Calculated properties

Crystal	Space group	Functional	Electron effective mass [m_e]
PbCd2Te3	P3m1	r2SCAN	0.59